formula; system; theory; remark; result
H-terminated Ge(100)-(2×1), one H per surface dimer atom; reaction Ge-H* + MoOCl4 → Ge-Cl* + MoHOCl3, 1.28 nm² supercell, gas pressure 10 Pa; transition-state theory on rev-vdW-DF2//r2SCAN+rVV10; "this method missed its lab check on sticking probabilities; an electron probably moves on adsorption"; "activation energy of the reaction from the adsorbed state, from the local Arrhenius slope at 250 °C 0.76 eV; lg(k/s⁻¹) for the reaction starting from the adsorbed state, 250 °C 4.7"
AlN(0001), with NH2 on three in four of the top Al atoms and NH3 on the rest, carrying the product of N-H* + MoO2(acac)2 → N-MoO(OH)(acac)2*; reaction MoO(OH)(acac)2* + H2 → MoHO(OH)(acac)* + Hacac, 1.00 nm² cell, gas at 10 Pa; transition-state theory on HSE06-D3(BJ)//r2SCAN+rVV10; "not checked against measurements; the polar slab has an unscreened field; the precursor's own reaction is doubtful; with estimated vibrations"; "Arrhenius-form activation energy for release of the gaseous product from the surface at 250 °C 0.78 eV; log10 of the desorption rate constant of the gaseous product in s⁻¹ at 250 °C 9.7"
bare (111) face of copper; "reaction Ru(tmm)(CO)3 → Ru(CO)3* + tmm* (Ru(tmm)(CO)3 = tricarbonyl(trimethylenemethane)ruthenium) at a full inhibitor layer of 2,2,6,6-tetramethyl-3,5-heptanedione (enol) (bound by Hthd → C11H19O2* + ½ H2; 1.3 per nm²), cell footprint 1.48 nm²"; optB88-vdW//r2SCAN+rVV10; "not checked against measurements; a higher saddle may lie on the way; from a constrained structure, not a true saddle; the inhibitors move aside, over an unknown barrier; the top may be a constrained point on the way into the layer"; "transition-state energy relative to the separated reactants 0.24 eV; ΔETS = ETS(with inhibitor) − ETS(without inhibitor), best site on each surface 0.35 eV"
bare (0001) face of ruthenium; "reaction NiCp2 → Ni(C5H5)* + C5H5* (NiCp2 = bis(cyclopentadienyl)nickel) at a full inhibitor layer of (dimethylamino)trimethylsilane (bound by SiMe3(NMe2) → SiC5H14N* + ½ H2; 1.9 per nm²), 1.57 nm² supercell, gas pressure 10 Pa"; transition-state theory on optB88-vdW//r2SCAN+rVV10; "not checked against measurements; from a constrained structure, not a true saddle; the inhibitors move aside, over an unknown barrier; the top may be a constrained point on the way into the layer; with estimated vibrations"; "log10 of the net turnover frequency in s⁻¹ at 150 °C, neglecting competing reactions -3.5; log10 of the net turnover frequency in s⁻¹ at 250 °C, neglecting competing reactions -3.0; log10 of the net turnover frequency in s⁻¹ at 350 °C, neglecting competing reactions -2.6"
a-SiO2 (4.1 OH/nm²); "reaction C4H11O2Si* + H2 → C4H12O2Si + H* at a full inhibitor layer of butyltrihydroxysilane (bound by Si(nBu)(OH)3 + H* → SiC4H11O2* + H2O; 2.8 per nm²), 1.45 nm² supercell, gas pressure 10 Pa"; transition-state theory on HSE06-D3(BJ)//r2SCAN+rVV10; "r2SCAN+rVV10 missed its lab check on layers' densities and losses; one patch of a glass that a learned potential made; the slab has a lower form"; "log10 of the net turnover frequency in s⁻¹ at 150 °C, neglecting competing reactions -28.1; log10 of the net turnover frequency in s⁻¹ at 250 °C, neglecting competing reactions -22.2; log10 of the net turnover frequency in s⁻¹ at 350 °C, neglecting competing reactions -18.2; log10 of the net turnover frequency in s⁻¹ at 450 °C, neglecting competing reactions -15.3"
m-HfO2(-111) with surface hydroxyls present as bridging OH (2.3 nm⁻²) and terminal OH (2.3 nm⁻²); "reaction O-H* + MoCl5 → O-MoCl4* + HCl at a full inhibitor layer of (dimethylamino)trimethylsilane (bound by SiMe3(NMe2) + H* → SiC3H9* + C2H7N; 3.1 per nm²), less one molecule per cell,, 1.31 nm² supercell, gas pressure 10 Pa"; transition-state theory on optB88-vdW//r2SCAN+rVV10; "not checked against measurements; from a constrained structure, not a true saddle; the reference layer relaxed to a lower form; with estimated vibrations"; "log10 of the net turnover frequency in s⁻¹ at 250 °C, neglecting competing reactions 3.9; log10 of the net turnover frequency in s⁻¹ at 400 °C, neglecting competing reactions 3.4; log10 of the net turnover frequency in s⁻¹ at 550 °C, neglecting competing reactions 3.1"
bare W(110); "reaction Hf(NEtMe)4 → C12H31HfN4* + H* (by C-H scission; Hf(NEtMe)4 = tetrakis(ethylmethylamido)hafnium) at a full inhibitor layer of aniline (bound by aniline → C6H6N* + ½ H2; 2.7 per nm²), less one molecule per cell,, 1.48 nm² cell"; optB88-vdW//r2SCAN+rVV10; not checked against measurements; reaction energy from the separated reactants to the adsorbed products -1.58 eV
bare TiN(100) surface; "reaction C4H10O3P* + H2 → BuPO3H2 + H* at a full inhibitor layer of butylphosphonic acid (bound by BuPO3H2 → PC4H10O3* + ½ H2; 5.6 per nm²), 1.78 nm² supercell, gas pressure 10 Pa"; transition-state theory on optB88-vdW//r2SCAN+rVV10; "r2SCAN+rVV10 missed its lab check on layers' densities and losses; a higher saddle may lie on the way"; "log10 of the net turnover frequency in s⁻¹ at 150 °C, neglecting competing reactions -36.8; log10 of the net turnover frequency in s⁻¹ at 250 °C, neglecting competing reactions -27.5; log10 of the net turnover frequency in s⁻¹ at 350 °C, neglecting competing reactions -21.2; log10 of the net turnover frequency in s⁻¹ at 450 °C, neglecting competing reactions -16.9"
a-Al2O3 surface covered with fluorine at 7.2 atoms/nm²; "reaction F* + HfCl4 → Cl* + HfFCl3 at a full inhibitor layer of (dimethylamino)trimethylsilane (bound by SiMe3(NMe2) → SiMe3(NMe2)*; 0.9 per nm²), 1.11 nm² supercell, gas pressure 10 Pa"; transition-state theory on rev-vdW-DF2//r2SCAN+rVV10; "not checked against measurements; one patch of a glass that a learned potential made; the slab has a lower form; with estimated vibrations"; "Arrhenius-form activation energy for release of the gaseous product from the surface at 250 °C 1.02 eV; log10 of the desorption rate constant of the gaseous product in s⁻¹ at 250 °C 7.9"
bare (110) face of molybdenum; "reaction [C4H11O3Si]H* + MoCl5 → [C4H11O3Si]MoCl4* + HCl at a full inhibitor layer of butyltrihydroxysilane (bound by Si(nBu)(OH)3 → SiC4H11O3* + ½ H2; 5.2 per nm²), 1.54 nm² supercell, gas pressure 10 Pa"; transition-state theory on optB88-vdW//r2SCAN+rVV10; "not checked against measurements; a product has no bond to the surface, and might desorb; an unconfirmed saddle; each molecule is taken to wait as the bound ion; the adsorbed precursor is ionized, so this holds only at about one per cell; the reference layer relaxed to a lower form; with estimated vibrations"; "log10 of the net turnover frequency in s⁻¹ at 250 °C, neglecting competing reactions -3.0; log10 of the net turnover frequency in s⁻¹ at 400 °C, neglecting competing reactions -1.2; log10 of the net turnover frequency in s⁻¹ at 550 °C, neglecting competing reactions -1.1"
bare CoSi2(111), ending in a Si-Co-Si trilayer; "reaction [C6H5N]H* + HfCl4 → [C6H5N]HfCl3* + HCl at a full inhibitor layer of aniline (bound by aniline → C6H6N* + H*; 3.6 per nm²), 1.10 nm² cell, gas at 10 Pa"; transition-state theory on rev-vdW-DF2//r2SCAN+rVV10; "not checked against measurements; from a constrained structure, not a true saddle; the true top may be higher; with estimated vibrations"; "activation energy of the reaction from the adsorbed state, from the local Arrhenius slope at 250 °C 1.60 eV; lg(k/s⁻¹) for the reaction starting from the adsorbed state, 250 °C -2.3; log10 of the reaction probability per impingement at T = 250 °C -15.4"
H/Si(110) (1 H on each first-layer Si); reaction Si-H* + MoO2Cl2 → Si-Cl* + MoHO2Cl, 1.25 nm² supercell, gas pressure 10 Pa; transition-state theory on HSE06-D3(BJ)//r2SCAN+rVV10; r2SCAN+rVV10 missed its lab check on sticking probabilities; "activation energy of the reaction from the adsorbed state, from the local Arrhenius slope at 250 °C 1.23 eV; lg(k/s⁻¹) for the reaction starting from the adsorbed state, 250 °C 0.0; log10 of the rate constant of the reverse reaction in s⁻¹ at 250 °C 3.4; log10 of the reaction probability per impingement at T = 250 °C -12.4"
amorphous MoO3 with 4.1 OH per nm² (a model of molybdenum's native oxide); "reaction O-H* + MoO2Cl2 → O-MoO2Cl* + HCl at a full inhibitor layer of pyridine (bound by pyridine → C5H4N* + H*; 2.0 per nm²), 1.46 nm² cell, gas at 10 Pa"; transition-state theory on r2SCAN+rVV10; "not checked against measurements; a structure isn't fully relaxed; from a constrained structure, not a true saddle; its electronic state is in doubt; one patch of a glass that a learned potential made; with estimated vibrations"; "activation energy of the reaction from the adsorbed state, from the local Arrhenius slope at 400 °C 0.94 eV; log10 of the prefactor of the reaction from the adsorbed state in s⁻¹ at 400 °C 12.7; lg(k/s⁻¹) for the reaction starting from the adsorbed state, 400 °C 5.7"
non-crystalline Si3N4 with 4.3 surface NH2 and 4.3 surface NH per square nanometer; "bis(ethylcyclopentadienyl)ruthenium adsorbed on a full inhibitor layer of 1,2-ethanedithiol (bound by ethanedithiol + NH2* → C2H5S2* + NH3; 3.4 per nm²), less one molecule per cell,, 1.16 nm² supercell, gas pressure 10 Pa"; transition-state theory on rev-vdW-DF2//r2SCAN+rVV10; "not checked against measurements; one patch of a glass that a learned potential made; the reference layer relaxed to a lower form; the slab has a lower form; with estimated vibrations"; log10 of the equilibrium fractional coverage by the intact molecule at 250 °C, ignoring reactions -7.6
wurtzite-structure (B4) CoO(0001) with 5.7 bridging OH per nm², standing in for the native oxide of cobalt; "reaction Ru(tmm)(CO)3 → C7H5O3Ru* + H* (by C-H scission, and then H2O leaves to the gas; Ru(tmm)(CO)3 = tricarbonyl(trimethylenemethane)ruthenium) at a full inhibitor layer of aniline (bound by aniline + OH* → C6H6N* + H2O; 3.6 per nm²), less one molecule per cell,, cell footprint 1.40 nm²"; optB88-vdW//r2SCAN+rVV10; "not checked against measurements; other bonds change too; this method nearly closes the oxide's gap"; "reaction energy from the separated reactants to the adsorbed products 0.29 eV; reaction energy including product desorption, relative to the separated reactants 0.84 eV"
native oxide of tungsten, modeled as amorphous WO3 with 4.1 OH per nm²; "H2 adsorbed on a full inhibitor layer of ethanol (bound by EtOH + OH* → C2H5O* + H2O; 3.4 per nm²), cell footprint 1.46 nm²"; transition-state theory on r2SCAN+rVV10; "this method missed its lab check on layers' densities and losses; one patch of a glass that a learned potential made"; "activation energy for molecular desorption from the Arrhenius equation at 250 °C 0.01 eV; log10 of the pre-exponential for desorption of the adsorbed molecule without reaction, in s⁻¹, at 250 °C 12.7; log10 of the first-order rate constant for molecular desorption in s⁻¹ at 150 °C 12.6; log10 of the first-order rate constant for molecular desorption in s⁻¹ at 250 °C 12.6; log10 of the first-order rate constant for molecular desorption in s⁻¹ at 350 °C 12.6; log10 of the first-order rate constant for molecular desorption in s⁻¹ at 450 °C 12.6"